Calculations on the (101) surface of In2Ga (I4/mcm) with r2SCAN+rVV10 yield a work function of 4.12 eV. With GGA-PBEsol, we obtain for CP2Sc6 (10-3) (#14) a work function of 3.35 eV. With r2SCAN+rVV10, we obtain for AgCdSb (100) (#216) a work function of 4.67 eV. Calculations on Hf2NZn (010) (#63) with r2SCAN+rVV10 yield a work function of 4.73 eV. With r2SCAN meta-GGA, we obtain for Al2B2Mn3 (111) (#65) a work function of 4.67 eV. Calculations on As2HgSn2 (0001) (#166) with r2SCAN+rVV10 yield a work function of 5.14 eV. Calculations on AlLa2Pd2 (110) (#71) with r2SCAN meta-GGA yield a work function of 2.54 eV. With r2SCAN meta-GGA, we obtain for Mo6Nb (01-18) (#166) a work function of 3.79 eV. Calculations on AlFe8 (101) (#139) with r2SCAN meta-GGA yield a work function of 4.03 eV. Calculations on As3Y4 (01-18) (#166) with r2SCAN meta-GGA yield a work function of 3.36 eV. Calculations on the (100) surface of Cu8Ge (I4/mmm) with r2SCAN meta-GGA yield a work function of 4.70 eV. Calculations on Be4IrV (100) (#216) with r2SCAN meta-GGA yield a work function of 4.38 eV. With r2SCAN meta-GGA, we obtain for InPPt5 (112) (#123) a work function of 5.16 eV. Calculations on Ga2Pd (311) (#225) with r2SCAN meta-GGA yield a work function of 4.21 eV. Calculations on the (11-23) surface of Mn2Pd4AlSn (R-3m) with r2SCAN meta-GGA yield a work function of 4.39 eV. With r2SCAN+rVV10, we obtain for CaLa2Sb2 (100) (#127) a work function of 3.10 eV. With r2SCAN meta-GGA, we obtain for 211 MAX phase chromium aluminum carbide (10-12) a work function of 4.16 eV. With r2SCAN meta-GGA, we obtain for C3Nb2V (101) (#12) a work function of 3.80 eV. Calculations on MnPt5 (151) (#65) with r2SCAN meta-GGA yield a work function of 5.22 eV. Calculations on Mg2PPd6 (103) (#71) with r2SCAN meta-GGA yield a work function of 4.43 eV. Calculations on Fe2GdGe2 (103) (#139) with r2SCAN meta-GGA yield a work function of 3.96 eV. Calculations on the (40-1) surface of Pa3Au4Zn2 (C2/m) with r2SCAN+rVV10 yield a work function of 3.79 eV. Calculations on NbOTi2 (100) (#65) with r2SCAN meta-GGA yield a work function of 4.09 eV. With r2SCAN meta-GGA, we obtain for Ga3Mg3Zn2 (130) (#63) a work function of 4.13 eV.